First-principles data

- CdZn5O6 (space group Cm): PBE average distance from the Cd site to its 4 nearest neighbors 2.196 Å
- MgCd3O4 (space group Cm): PBE average distance from the Cd site to its 4 nearest neighbors 2.223 Å